[DFT (r2SCAN)] amorphous InGaZnO_x (In/Ga/Zn molar ratio 3/2/1), O atom (neighbours Ga at 1.82 Å (which has 4 O), Ga at 1.88 Å (5 O), In at 2.10 Å (6 O); 3.42 Å from the defect) at an O vacancy holding two H (charge 0; as two H on metals; the missing O was bonded to 3 In and 1 Ga; nearest metals In at 2.1 Å, Ga at 2.2 Å, In at 2.4 Å, In at 2.4 Å and Ga at 3.7 Å) (remark: not checked against measurements; a learned potential made the glass; with the core hole its sign may differ): initial-state O 1s core-level shift (CLS) from the mean O binding energy in the defect-free film = -1.11 eV, change in the atom's initial-state O 1s binding energy on introducing the defect = -0.52 eV
[DFT (r2SCAN)] InAlP2 (P-4m2) doped with magnesium to 6.8×10²⁰ cm⁻³ (6.25% of the aluminum sites), ordered alloy, periodic array of neutral dopants, at the undoped r2SCAN lattice, no spin-orbit coupling (remark: the same calculation in HSE06 missed its lab check): calculated doping-induced change in the separation of the host-like conduction and valence band edges = 0.007 eV
[r2SCAN molecular dynamics] GaN(0001), with H on three in four of the top Ga atoms, recoil ejection of GaH from the surface, kick along the outward normal to the group GaH as a whole, which has 3 Ga-N bonds to the surface and whose Ga lies 1.55 Å below the highest atom, 1.05 nm² cell at 0 K, one trajectory after a recoil of 9.915 eV: magnetisation integrated within the GaH group's atomic spheres at t = 10.3 fs = 0.00 μB, magnetisation integrated within the GaH group's atomic spheres at t = 22.3 fs = 0.00 μB, magnetisation integrated within the GaH group's atomic spheres at t = 35.8 fs = 0.00 μB, magnetisation integrated within the GaH group's atomic spheres at t = 58.3 fs = 0.40 μB, magnetisation integrated within the GaH group's atomic spheres at t = 97.3 fs = 0.30 μB
[RPBE//r2SCAN+rVV10] hydroxylated α-cristobalite SiO2(101) with 4.9 single silanols per nm², reaction O-VO(OiPr)2* + H2O + H2O → O-VO(OH)(OiPr)* + iPrOH + H2O (co-reactant's ligand exchange; following O-H* + VO(OiPr)3 → O-VO(OiPr)2* + iPrOH; the grafted V is bonded to one O of the surface), 1.63 nm² cell (remark: r2SCAN+rVV10 missed its lab check on barriers; a higher saddle may lie on the way): E_a (relative to the adsorbed state) = 1.37 eV, energy of the transition state above the separated reactants = 0.67 eV, ΔE‡_rev (adsorbed products) = 0.37 eV, overall energy barrier including desorption (largest rise from any state to a later one) = 1.37 eV
[r2SCAN+rVV10] hydroxylated α-Al2O3(0001), with 15.3 bridging OH per nm², reaction O-H* + SiMe2(OMe)2 → O-SiMe2(OMe)* + MeOH (first ligand exchange), 1.37 nm² cell: energy of the slab's highest occupied state with respect to vacuum prior to reaction = -5.57 eV, slab LUMO energy relative to vacuum before the reaction step = -0.60 eV, transition-state shift in the cell's outward dipole with respect to the surface before the reaction step = -0.13 e Å
[r2SCAN+rVV10] cation–anion codoped Pca2₁ Hf0.5Zr0.5O2 (Sc on 3.12% of cation sites, F on 1.56% of anion sites), stress-free, one quasi-random Zr16Hf15ScO63F cell, uniform polarization reversal with oxygen crossing the cation planes, through Pbcm (remark: not checked against measurements): polarization switching barrier = 143.5 meV per formula unit, ΔE between final and initial polarization states, E_final − E_initial, with dopants kept on their original sites = 0.5 meV per formula unit, spontaneous polarisation along c, taken as half the switched charge = 66.4 μC/cm2
[r2SCAN+rVV10] InGaZnO4 (amorphous, surface OH: 6.9 nm⁻²), gain peak (mostly the O-H stretch of hydrogen-bonded OH bonded to Ga and In) in the infrared difference spectrum (after less before, reacting groups only, field normal to the surface, 20 cm-1 line width) of the step O-GaMe2* + H2O → O-GaMe(OH)* + CH4 (earlier: GaMe3 binds at O-H and loses Me as CH4), 1.2 nm² cell (remark: not checked against measurements; one small patch, and a learned potential made the glass; the product may have lower forms): increase in infrared intensity per cell (equivalent single line of the same height) = 5.3 km/mol
[DFT (r2SCAN)] one W atom dissolved in the fluorosilicate dielectric (SiOF) with 7% F, charge 0, mean over cells' lowest sites (remark: this method missed its lab check; the glass is a bond-switching model): nearest-neighbor distance of W = 1.88 Å
[one-shot HSE06 on r2SCAN+rVV10 orbitals and geometries] a free-standing (010) film of 6 cation layers cut from non-polar orthorhombic (Pbcn) HfO2, indexed on a 4.9 × 5.7 × 5.2 Å cell, with 1 H2O taken up on each face per 25 Å² cell (remark: this method missed its lab check; it may have no barrier to the lower form; sensitive to the arrangement of H; only metastable; the k-mesh can miss a band edge): ionisation energy I from bulk E_v (mean of top and bottom faces) = 8.01 eV
[detailed balance with unit sticking on RPBE//rev-vdW-DF2] NH3/Ni2Al3(10-11) (Al-terminated) (remark: the same calculation in rev-vdW-DF2 missed its lab check on binding energies): log10(k_des/s⁻¹) at 200 °C = 8.0, log10(k_des/s⁻¹) at 300 °C = 9.2, log10(k_des/s⁻¹) at 400 °C = 10.0
[DFT (r2SCAN)] amorphous In-Ga-Zn oxide (In:Ga:Zn = 1:1:2), O atom (bonded to 2 In and 2 Zn; 3.87 Å from the defect) at interstitial H (charge +1; as a hydroxyl; nearest metals Zn at 2.4 Å, Zn at 2.6 Å, Zn at 2.8 Å, Ga at 2.9 Å and In at 3.0 Å) (remark: not checked against measurements; a learned potential made the glass; includes a lasting rearrangement of the glass; without the cell's charged background, about 0.2 eV higher per unit of positive charge; with the core hole its sign may differ): initial-state O 1s core-level shift (CLS) from the mean O binding energy in the defect-free film = -0.30 eV, change in the atom's initial-state O 1s binding energy on introducing the defect = 0.35 eV
[r2SCAN+rVV10//rev-vdW-DF2] AlClI* dissociating to AlI* + Cl* on Al/Cu-terminated θ-CuAl2(101) (remark: the same calculation in rev-vdW-DF2 missed its lab check; the surface itself rearranges): activation energy (E_a) relative to the adsorbed reactant state = 0.36 eV
[r2SCAN+rVV10] wurtzite Al0.86Sc0.14N(0001) sandwiched between short-circuited N-terminated WN(0001) electrodes, 8 cation planes thick, ordered alloy with zigzag chains of the rarer cation, NiAs-type WN strained to fit the film, abrupt single-domain model, planes counted from the interface that the polarization points away from (remark: not checked against measurements; an electrode reconstructed): N(E_F) in cation plane 1 = 0.0069 per eV per cation, N(E_F) in cation plane 2 = 0.015 per eV per cation, N(E_F) in cation plane 3 = 0.0018 per eV per cation, N(E_F) in cation plane 4 = 0.00028 per eV per cation, N(E_F) in cation plane 5 = 0.00014 per eV per cation, N(E_F) in cation plane 6 = 0.00024 per eV per cation
[ωB97M-V/C-PCM//B3LYP-D4] reaction of H2O2 with Sn(OH)–OSnOH (model compound for SnO) in water that cleaves the Sn–O linkage but not the reagent's O–O bond, 3 further explicit waters, etchant at 1 mol/L, a path on which the metal first binds the new group (remark: this method missed its lab check; the change with temperature is unreliable; the metal has fewer neighbors than in many solids, so may react far more easily than its film; the metal may hold too few waters; ωB97M-V's barriers on metals are below measured ones; forms with a further bridge, which can be much lower, were left out): log10(k_Eyring/s⁻¹) per bond at 80 °C with 1 mol/L etchant = 7.2
[B3LYP-D4/C-PCM] first intermediate in the cleavage of the Al–As bond of the AlAs cluster model Al(OH)2(H2O)-AsH2 by H3PO4 in aqueous solution, 3 further explicit waters, etchant at 1 mol/L, a path on which the metal first binds the new group; at this point: with the bond whole and a new group other than water on the metal: r(Al–As_leaving) = 2.514 Å
[TASK] interstitial H near the interface of SiO2 on the polar faces of 4H-SiC, 3.1 Å into the amorphous SiO2 from interface 2, the C face, (000-1), of 4H-SiC against SiO2, bonded to 1 O at charge +1, bonded to 1 O at charge -1 (remark: one site in one model; shallow levels aren't counted; its rebonding leaves an atom further out short of a bond; the H stays a proton, with its electrons on the stack's own atoms): lowest-formation-energy charge state with the Fermi level at the valence band edge of 4H-SiC = 0.00 e, stable charge state at the CBM of 4H-SiC = -1 e
[rev-vdW-DF2] Si2H6 on the Si/Ti-terminated (0001) surface of Ti5Si3 (remark: this method missed its lab check on binding energies; the program warned about an electronic state): Gibbs adsorption energy within the harmonic approximation at 200 °C and 10 Pa = -1.31 eV, Gibbs adsorption energy within the harmonic approximation at 300 °C and 10 Pa = -1.06 eV, Gibbs adsorption energy within the harmonic approximation at 400 °C and 10 Pa = -0.81 eV
[DFT-PBEsol] GdScO3 with the perovskite structure, (110) film at 0% biaxial strain, space group P-1, pseudocubic axes a ≤ b, single domain at 0 K and fixed strain (remark: not checked against measurements): ΔD/(ε_0 ΔE) normal to the film between E = ±1 MV/cm = 28.2, through-thickness polarization induced by a 1 MV/cm field = 2.41 μC/cm2, out-of-plane W_st at 1 MV/cm = 1.20 J/cm³
[r2SCAN+rVV10//rev-vdW-DF2] the reaction IrF6* → IrF5* + F* on Al/Ir-terminated IrAl(110) precovered with 3.9 C2H5 per nm², 1.02 nm² cell (remark: the same calculation in rev-vdW-DF2 missed its lab check on clean surfaces' barriers): activation energy (E_a) relative to the adsorbed reactant state = 0.02 eV, apparent activation energy relative to the gas-phase reactant = -5.33 eV
[transition-state theory on r2SCAN+rVV10] isolated Fe adatom on Mo(211) (remark: this method missed its lab check on barriers; the slab's magnetism may be an artefact; the prefactor is assumed, and may be tenfold off): k_ex per path, adatom ↔ surface atom (T = 25 °C) = 9.9e-16 s⁻¹, k_ex per path, adatom ↔ surface atom (T = 100 °C) = 3.3e-10 s⁻¹, k_ex per path, adatom ↔ surface atom (T = 250 °C) = 0.00065 s⁻¹, k_ex per path, adatom ↔ surface atom (T = 400 °C) = 2.0 s⁻¹
[hybrid DFT (HSE06)] hexagonal La2O3, Al(La)–Hf(La) pair, in its lowest form at each charge (remark: not checked against measurements): min eig(P_ij), elastic dipole tensor, q = -1, E_F − E_VBM = 0 (positive for expansion) = -12.7 eV, elastic dipole tensor, middle principal component, q = -1, E_F at VBM, positive if the defect expands the lattice = -6.5 eV, maximum principal elastic dipole, charge -1, E_F − E_VBM = 0 (positive for expansion) = 0.6 eV
[DFT-PBEsol] Ir (Fm-3m), (5 3 -1) surface, unreconstructed, vicinal to (110) (remark: not checked against measurements): γ_surf = 3.45 J/m^2
[HSE06 ΔSCF on r2SCAN geometries] monoclinic O2Zr, Hf(Zr)–Mg(Zr) pair, charge -2, atom: O with 2 Zr at 2.10 to 2.23 Å, 1 Hf at 2.17 Å and 1 Mg at 2.26 Å, 2.2 Å from the defect (remark: such values missed their lab check): O 1s XPS chemical shift vs. the equivalent site in the defect-free crystal = -0.79 eV, O 1s binding energy minus its site-averaged value in the defect-free lattice = -0.54 eV
[G0W0@ωB97X-D3(BJ)//ωB97X-D3(BJ)] gaseous MoCp2(OMe), name: bis(cyclopentadienyl)(methoxo)molybdenum (remark: not checked against measurements): binding energy of occupied level 1, counted from the highest, with levels of like energy grouped = 6.0 eV, binding energy of occupied level 2, counted from the highest, with levels of like energy grouped = 6.1 eV, binding energy of occupied level 3, counted from the highest, with levels of like energy grouped = 6.4 eV, binding energy of occupied level 4, counted from the highest, with levels of like energy grouped = 8.0 eV, binding energy of occupied level 5, counted from the highest, with levels of like energy grouped = 9.0 eV, binding energy of occupied level 6, counted from the highest, with levels of like energy grouped = 9.1 eV
[r2SCAN on r2SCAN+rVV10 geometries] non-crystalline Y2O3, one N2 molecule, at one cell's bottleneck, in a ring of 4 Y and 4 O atoms, centred 1.6 Å from the nearest atom of the undisturbed glass, closest contact N to O 2.19 Å (remark: not checked against measurements; a learned potential made the glass; bonds of the glass change; the gas is partly an ion, which semilocal DFT favours; a lower path may be missing): energy barrier for permeation from the gas phase to the highest saddle point on the most favourable path through the glass = 3.63 eV, diffusion energy barrier ΔE_diff (top of the easiest pathway through the glass, with the lowest-energy site as zero) = 2.33 eV
[DFT (r2SCAN)] amorphous InGaZnO_x (In/Ga/Zn molar ratio 1/3/6), Zn atom (bonded to 4 O; 3.28 Å from the defect) at an O vacancy holding one H (charge +1; as H on metal; the missing O was bonded to 1 Ga and 3 Zn; nearest metals Zn at 1.8 Å, Zn at 1.8 Å, Zn at 2.7 Å, Zn at 2.9 Å and Ga at 2.9 Å) (remark: not checked against measurements; a learned potential made the glass; includes a lasting rearrangement of the glass; without the cell's charged background, about 0.2 eV higher per unit of positive charge; with the core hole its sign may differ): initial-state Zn 1s core-level shift (CLS) from the mean Zn binding energy in the defect-free film = 0.01 eV, change in the atom's initial-state Zn 1s binding energy on introducing the defect = -0.05 eV
[DFT-PBEsol] fluorite CaF2, He(i) center, in the lowest form on its migration path (remark: not checked against measurements): diagonal component of the isotropic elastic dipole tensor, P_11 = P_22 = P_33 (charge state 0, positive for lattice expansion) = 1.3 eV
[DFT-PBEsol] wurtzite GaN alloyed with Sr and Zr at 8.33% and 8.33% of the cation sites, respectively, stress-free, one quasi-random Ga40Sr4Zr4N48 cell, single domain (remark: not checked against measurements): piezoelectric stress coefficient e33 = 0.92 C m⁻², piezoelectric stress coefficient e31 = -0.43 C m⁻², piezoelectric stress coefficient e15 = -0.32 C m⁻², e31,f piezoelectric coefficient of a substrate-clamped film = -0.76 C m⁻²
[HSE06 on r2SCAN geometries] amorphous InGaZnO_x (In/Ga/Zn molar ratio 1/3/2), H on metal at an O vacancy holding two H (charge 0) (remark: such values missed their lab check, which had only other elements; a learned potential made the glass; some sites aren't minima in HSE06; some sites include a lasting rearrangement of the glass): average absolute value of C_Q(²H) across 16 sites = 0.074 MHz, unsigned quadrupolar coupling C_Q of the ²H nucleus, lowest value among 16 sites = 0.040 MHz, largest absolute ²H quadrupole coupling constant C_Q among 16 sites = 0.102 MHz, 1σ dispersion in the magnitude of C_Q (e²qQ/h) for ²H over 16 sites = 0.018 MHz
[rev-vdW-DF2] the reaction cyclo[CH2CH2CH2CH2CH]* → cyclo[CH2CH2CH2CHCH]* + H* on Si/Ti-terminated C54-TiSi2(131) (axes a < b < c) (remark: this method missed its lab check): activation energy (E_a) relative to the adsorbed reactant state = 0.69 eV
[DD-PBE0] V_O in a-In-Ga-Zn-O (In:Ga:Zn = 3:1:1), 168-atom sample no. 7, Fermi level at the conduction band minimum, against ½O2 (remark: a learned potential made the glass; not checked against measurements): E_form (q = +2, most stable site) = 1.98 eV
[DFT (r2SCAN)] cubic NNb (Fm-3m), in uniaxial strain normal to (111), lateral lattice held (remark: in r2SCAN the structure is unstable, or nearly so, even before it's strained): true stress σ at a tensile strain of 1.2% = 4.77 GPa, true stress σ at a tensile strain of 3% = 11.5 GPa, true stress σ at a tensile strain of 6% = 21.9 GPa, true stress σ at a tensile strain of 9% = 30.5 GPa, true stress σ at a tensile strain of 12% = 37.6 GPa, true stress σ at a tensile strain of 15% = 43.0 GPa